We ran r2SCAN+rVV10 on the band of the Si-O stretch of OH bonded to Si (the higher in wavenumber of 2 such; 3 modes per cell) at the reacting site before the step O-H* + HfCl4 → O-HfCl3* + HCl on α-quartz SiO2(10-10) with a vicinal OH density of 7.6 per nm² (simulation cell of 1.3 nm²) (remark: not checked against measurements) and found that its IR intensity per cell with the field normal to the surface is 340 km/mol.
We ran PBEsol on the band of the Ga-O stretch of O bonded to Ga and Si (mixed with the Si-O stretch of O bonded to Ga and Si; 2 modes per cell) at the reacting site after the step O-H* + O-SiH2(NHtBu)* → (O)2SiH2* + tBuNH2 (earlier: SiH2(NHtBu)2 binds at O-H and loses NHtBu as tBuNH2) on amorphous InGaZnO4 surface model (OH coverage = 6.9 nm⁻²) (simulation cell of 1.2 nm²) (remark: not checked against measurements; one small patch, and a learned potential made the glass; the product may have lower forms) and found that its IR intensity per cell with the field normal to the surface is 15 km/mol.
When the band of the Sn-H stretch of SnH bonded to three Si (one mode per cell) at the reacting site after the step GeH4(g) → GeH3* + H* (at the two atoms of one dimer (bare Si and bare Sn)) on clean Si(001)-2×1 (2.4 nm² cell) is calculated with PBEsol (remark: not checked against measurements; the product may have lower forms; rough, from few k-points), the sum of the two in-plane components of the infrared intensity per cell is 80 km/mol.
We ran rev-vdW-DF2 on the band of the rock of NH2 bonded to Si (the 2nd highest in wavenumber of 3 such; one mode per cell) at the reacting site after the step N-HfCl(NH2)2* + NH3 → N-Hf(NH2)3* + HCl (earlier: HfCl4 binds at N-H and loses Cl as HCl, then NH3 replaces the grafted group's Cl with NH2, releasing HCl (twice)) on β-Si3N4(0001) with surface densities of 6.0 nm⁻² for NH2 and 6.0 nm⁻² for NH (simulation cell of 1.5 nm²) (remark: not checked against measurements; the product may have lower forms) and found that its IR intensity per cell with the field normal to the surface is 2.1 km/mol.
We ran PBEsol on the band of the bend of CH bonded to two C and two Ru (mixed with the bend of CH bonded to two C and Ru; skeletal bend at CH bonded to two C and two Ru; the lower in wavenumber of 2 such; one mode per cell) at the reacting site before the step C5H5* → C5H4* + H* (earlier: Cp is adsorbed alone) on bare (0001)-oriented Ru (simulation cell of 1.0 nm²) (remark: not checked against measurements) and found that its IR intensity per cell with the field normal to the surface is 7.9 km/mol.